Si(100)-(2×1), with one H on each dimer atom, reaction Si-H* + Zr(NMe2)4 → Si-NMe2* + ZrH(NMe2)3 (ligand's swap with surface hydrogen), 1.18 nm² cell by RPBE//r2SCAN+rVV10 (remark: not checked against measurements) => ΔE‡, largest minimum-to-saddle rise 1.35 eV, energy of the activated complex with the isolated reactants taken as zero 1.83 eV, reverse barrier, largest rise from a minimum to a saddle 0.22 eV, overall barrier for reaction and desorption, taken as the largest uphill energy difference from any earlier to any later state 1.83 eV
first transition state in the aqueous oxidation of the Si-Si bond of Si(OH)3-SiH2CH3 (a cluster model of carbon-doped silicon) by H2O2, 3 further explicit waters, etchant at 1 mol/L, multistep oxidation; at this point: Si-O forms and 3 H transfers by ωB97M-V/SMD//B3LYP-D4 => Wiberg bond index of the Si–Si bond to the leaving group 0.84, IAO charge on the central Si atom 1.50 e, intrinsic atomic orbital (IAO) charge of the departing silicon 0.50 e, Wiberg bond order (WBO) of the forming silicon–oxygen bond 0.46